Relaxed structures from a DFT study of F on O's site next to interstitial H in MgO (Fm-3m)

They can include metastable forms, forms that only their symmetry keeps from distorting, and reference structures, such as a clean host or a free molecule. Many lattices were held, and may come from another functional. Learned potentials proposed many of the starting structures, and made any amorphous part.

A supercell with the defect (1 F, 1 H, 80 Mg and 79 O atoms, charge +1, net moment 1 μB), relaxed in HSE06:
161
Lattice="4.2038 8.4076 -8.4076 8.4076 8.4076 4.2038 8.4076 -8.4076 4.2038" pbc="T T T"
O 6.316 6.317 -6.314
Mg 4.223 6.421 -6.327
Mg 6.324 8.428 -6.312
O 8.406 2.11 -4.212
Mg 10.514 2.108 -4.208
O 6.283 4.209 -4.233
Mg 8.423 4.209 -4.201
O 10.512 4.207 -4.207
O 4.208 6.285 -4.232
Mg 6.317 6.318 -4.211
O 8.409 6.306 -4.211
Mg 10.514 6.305 -4.21
O 6.305 8.41 -4.21
Mg 8.412 8.412 -4.209
O 10.519 8.409 -4.21
O 8.409 10.517 -4.209
Mg 10.509 10.508 -4.219
O 12.617 10.536 -4.183
O 10.538 12.617 -4.183
Mg 4.23 4.232 -4.067
F 12.791 12.792 -2.28
Mg 6.309 0.005 -2.105
O 8.414 0.002 -2.108
Mg 10.506 0.017 -2.108
O 12.615 0.024 -2.108
O 2.107 2.108 -2.107
Mg 4.211 2.089 -2.077
O 6.311 2.109 -2.104
Mg 8.412 2.105 -2.105
O 10.51 2.107 -2.108
Mg 12.614 2.113 -2.108
O 14.719 2.109 -2.106
O 4.206 4.208 -2.078
Mg 6.323 4.207 -2.086
O 8.406 4.207 -2.11
Mg 10.513 4.206 -2.106
O 12.614 4.206 -2.106
Mg 14.715 4.206 -2.107
O 6.302 6.305 -2.111
Mg 8.407 6.307 -2.108
O 10.509 6.304 -2.108
Mg 12.615 6.295 -2.107
O 14.721 6.304 -2.105
Mg 6.305 8.408 -2.107
O 8.404 8.405 -2.109
Mg 10.497 8.381 -2.11
O 12.616 8.381 -2.107
Mg 14.732 8.389 -2.105
Mg 12.64 10.37 -2.131
Mg 8.381 10.496 -2.111
O 10.484 10.484 -2.135
O 14.692 10.537 -2.107
Mg 10.372 12.639 -2.13
Mg 14.827 12.631 -2.121
H 11.647 11.643 -1.138
O 10.484 -4.171 0.024
Mg 6.308 -2.093 -0.005
O 8.41 -2.095 -0.009
Mg 10.508 -2.087 0
O 2.106 0.007 -0.005
Mg 4.211 0.003 -0.002
O 6.312 0.007 -0.004
Mg 8.41 0.006 -0.005
O 10.517 0 -0.009
Mg 12.615 0.017 0.002
Mg 2.105 2.107 0
O 4.21 2.106 0.002
Mg 6.314 2.105 -0.001
O 8.413 2.105 -0.006
Mg 10.513 2.108 -0.007
O 12.613 2.106 -0.004
Mg 14.712 2.106 -0.007
Mg 4.208 4.208 0.007
O 6.311 4.208 -0.001
Mg 8.415 4.208 -0.009
O 10.513 4.207 -0.007
Mg 12.615 4.206 -0.008
O 14.714 4.207 -0.007
Mg 16.799 4.206 -0.02
Mg 6.309 6.311 -0.003
O 8.41 6.31 -0.008
Mg 10.512 6.304 -0.006
O 12.614 6.304 -0.003
Mg 14.716 6.305 -0.004
O 16.825 6.304 0
Mg 18.924 6.318 -0.012
Mg 8.404 8.408 -0.007
O 10.514 8.411 -0.007
Mg 12.619 8.381 0.012
O 14.72 8.408 -0.007
Mg 16.821 8.41 -0.004
O 18.922 8.411 -0.002
Mg 10.488 10.489 0.02
O 12.645 10.482 0.025
Mg 14.728 10.507 0.001
O 4.225 -4.199 2.097
Mg 6.311 -4.199 2.101
O 8.406 -4.2 2.101
Mg 10.496 -4.197 2.126
Mg 4.223 -2.084 2.096
O 6.313 -2.096 2.096
Mg 8.41 -2.098 2.097
O 10.517 -2.096 2.101
Mg 12.614 -2.083 2.118
O 4.213 0.008 2.099
Mg 6.312 0.004 2.096
O 8.414 0.007 2.101
Mg 10.513 0.005 2.099
O 12.613 0.001 2.095
Mg 4.209 2.107 2.098
O 6.317 2.111 2.103
Mg 8.415 2.099 2.086
O 10.511 2.106 2.098
Mg 12.615 2.105 2.096
O 14.71 2.101 2.097
O 4.213 4.207 2.102
Mg 6.305 4.209 2.087
O 8.414 4.209 2.079
Mg 10.529 4.209 2.082
O 12.616 4.207 2.095
Mg 14.706 4.208 2.094
O 16.79 4.208 2.096
O 6.312 6.307 2.1
Mg 8.414 6.325 2.083
O 10.513 6.31 2.095
Mg 12.617 6.308 2.099
O 14.714 6.312 2.097
Mg 16.798 6.325 2.097
O 18.944 6.285 2.096
O 8.411 8.415 2.093
Mg 10.514 8.409 2.1
O 12.616 8.407 2.103
Mg 8.428 4.223 4.09
Mg 8.413 -8.388 4.185
O 8.411 -6.3 4.198
Mg 8.407 -4.201 4.203
O 10.513 -4.2 4.204
O 8.412 -2.102 4.198
Mg 10.513 -2.099 4.204
O 12.615 -2.096 4.205
Mg 8.412 -0.018 4.185
O 10.509 0.008 4.205
Mg 12.615 0.005 4.201
O 14.714 0.002 4.198
Mg 10.521 2.108 4.192
O 12.612 2.106 4.203
Mg 14.713 2.103 4.2
O 16.818 2.107 4.196
O 10.52 4.212 4.194
Mg 12.628 4.21 4.187
O 14.714 4.207 4.2
Mg 16.79 4.211 4.215
O 8.416 6.317 4.193
Mg 10.523 6.32 4.191
O 12.618 6.31 4.201
Mg 12.618 -2.1 6.302
O 12.613 0.006 6.303
Mg 14.717 0.005 6.3
Mg 12.626 2.099 6.301
O 14.717 2.104 6.301
Mg 16.813 2.106 6.304
